Calculated properties

Crystal; Space group; Functional; Remark; Result
As4In7PSb2; R3m, #160; PET-MAD-S 1.6 (machine-learned potential); -; formation energy -0.3 eV per atom
AgAs2Ba2Li; P-6m2, #187; DFT-PBEsol; doubtful; CBM effective mass 0.05 m0